LDA predicts that V3Mo3Ni2 [R32, rhombohedral] (remark: doubtful: it includes the strain energy of another functional's geometry) has a ΔE_mix vs. Pm-3n V3Ni and Pm-3n Mo3Ni of -9.102 meV per atom.